Simulation summary

At the optB88-vdW//rev-vdW-DF2 level, CH3CH(CH3)NCHCH adsorbed on the Al-terminated Ni2Al3(10-11) surface (remark: the same calculation in rev-vdW-DF2 missed its lab check) shows a formation energy (against CH4(g), NH3(g) and H2(g)) of 2.55 eV.

At the optB88-vdW//rev-vdW-DF2 level, CoF2 on Co/Si-terminated CoSi2(110) (remark: the same calculation in rev-vdW-DF2 missed its lab check on binding energies; some starts fell apart, so it may be short-lived) shows a harmonic free energy of adsorption at 10 Pa (200 °C) of -1.36 eV, a harmonic free energy of adsorption at 10 Pa (300 °C) of -1.09 eV and a harmonic free energy of adsorption at 10 Pa (400 °C) of -0.83 eV.

According to r²SCAN, the B–B complex (B_Mg–B_Mg) in rock-salt magnesium monoxide (charge state -1, C_2v symmetry) has a bond length B-O (the 2nd shortest at the defect) of 1.447 Å, a bond length B-O (the shortest at the defect) of 1.445 Å and a net spin moment of 1 μB.

At the r²SCAN level, a Zn atom (neighbours O at 1.91, 1.97, 2.01 and 2.05 Å; nearest metal Ga at 2.85 Å; 1.71 Å from the defect) at an O vacancy (charge +2; the missing O was bonded to 1 In, 1 Ga and 1 Zn; nearest metals Zn at 1.7 Å, Ga at 1.9 Å, In at 2.3 Å, Ga at 3.5 Å and Ga at 3.8 Å) in a-InGaZnO (In:Ga:Zn = 2:3:1) (remark: not checked against measurements; a learned potential made the glass; without the cell's charged background, about 0.2 eV higher per unit of positive charge; with the core hole its sign may differ) shows an initial-state Zn 1s binding-energy shift (relative to its element's mean in the defect-free film) of 0.65 eV and an initial-state Zn 1s binding-energy shift (relative to the same atom without the defect) of 0.92 eV.

According to r2SCAN+rVV10, polar orthorhombic (Pca21) HfO2 with Mg on 3.12% of the cation sites and Ta on 6.25% of the cation sites (stress-free, one quasi-random Hf29Ta2MgO64 cell, uniform polarization reversal through the tetragonal structure) (remark: this method missed its lab check; real films switch at far lower fields) has an intrinsic coercive field from the path's steepest slope (forward) of 16.1 MV/cm and an intrinsic coercive field from the path's steepest slope (backward) of 18.4 MV/cm.

According to TASK on r2SCAN geometries, MgZnO2 in space group Pmc2₁ with 3.12% Si substitution on the Mg sublattice, 6.6×10²⁰ cm⁻³ (ordered alloy, periodic dopants in charge state q = 0, undoped lattice parameters from r2SCAN, w/o SOC) (remark: not checked against measurements) has a band velocity relative to the undoped band's (corrected for the array's band folding, at the Fermi surface) of 1.01, a spectral weight kept by the unfolded band (at the Fermi surface) of 92 %, a share of the band on Si (at the Fermi surface) of 0.5 % and a share of the band on the replaced atom before doping (at the Fermi surface) of 0.2 %.

At the r²SCAN level, a Zn atom (neighbours O at 1.98, 1.99 and 2.00 Å; H at 1.60 Å; nearest metal Zn at 2.77 Å; 1.6 Å from the defect) at an O vacancy holding two H (charge 0; as two H on metals; the missing O was bonded to 1 Ga and 2 Zn; nearest metals Ga at 1.9 Å, Zn at 1.9 Å, Zn at 2.1 Å, Zn at 3.1 Å and Ga at 3.3 Å) in a-InGaZnO (In:Ga:Zn = 1:1:2) (remark: such values missed their lab check; a learned potential made the glass; the sign means little, as η is near 1) shows a quadrupole coupling C_Q of ⁶⁷Zn of -16.6 MHz and a field-gradient asymmetry η of 0.91.

According to r2SCAN+rVV10, the reaction O-Mg(C5H5)* + H2 → O-MgH* + CpH (co-reactant's ligand exchange; following O-H* + MgCp2 → O-Mg(C5H5)* + CpH; the grafted Mg is bonded to one O and one OH of the surface) on α-cristobalite SiO2(101) surface with 4.9 single silanol groups/nm² (1.63 nm² supercell) has a length of the new Mg-H bond in the product of 1.74 Å.